DFT results

With LDA, we obtain for W3Se4STe (Cm) (at 1 GPa) a volume of 19.8 Å³ per atom.